Calculated properties

With r²SCAN+rVV10, we obtain for Bi2Au3Rb2Cs in R3m a net magnetic moment μ of 0.00 μB per atom.